According to GGA-PBEsol, ordered Mg0.4Zn0.6S0.6Se0.4 in R3m has a hole mass (harmonic mean over directions) of 0.400 m_e, a shear modulus (Hill average) of 22.70 GPa, a Young's modulus (Hill average) of 60.84 GPa, an elastic constant C11 of 98.30 GPa and an elastic constant C12 of 47.95 GPa. According to r²SCAN, Sc3Al2InN6 in Cm has a hole mass (harmonic mean over directions) of 0.614 m_e and an energy of mixing from ScInN2 and ScAlN2 in the C2/m structure of 30.52 meV/atom. At the GLLB-SC level, GaBP2 in P3m1 shows a hole mass (harmonic mean over directions) of 0.332 m_e. At the r2SCAN+D3(BJ) level, an ultrathin sheet of lead tetrafluoride in I4/mmm (3-layer-thick film) (remark: doubtful) shows a hole mass (harmonic mean over directions) of 7.728 m_e. According to DFT-LDA, ordered Sn0.125Ge0.125Si0.75O2 in C2/m has a hole mass (harmonic mean over directions) of 1.297 m_e. According to r²SCAN, V2WO8 in P2 has a hole mass (harmonic mean over directions) of 1.863 m_e. At the vdW-DF-C09 level, an ultrathin sheet of ordered Hf0.5Zr0.25Ti0.25S2 in P2/m (layer number N = 1) shows a hole mass (harmonic mean over directions) of 0.218 m_e. According to vdW-DF-cx, an ultrathin sheet of lanthanum oxyiodide in P4/nmm (2-layer-thick film) has a hole mass (harmonic mean over directions) of 0.588 m_e. According to GGA-PBE, Ba3TiMoO8 in R3m (remark: doubtful) has a hole mass (harmonic mean over directions) of 5.844 m_e. According to vdW-DF, SnSi3CGe3 in Cm has a hole mass (harmonic mean over directions) of 0.196 m_e. According to GGA-PBEsol, Mg6SeSTe4 in Cm has a hole mass (harmonic mean over directions) of 0.303 m_e and an energy of mixing from Mg3SeTe2 and Mg3STe2 in the C2/m structure of 0.738 meV/atom. At the GGA-PBEsol level, SrPbMgMoO6 in I-4 shows a hole mass (harmonic mean over directions) of 1.327 m_e and a highest zone-centre vibration of the computed cell of 793.1 cm⁻¹.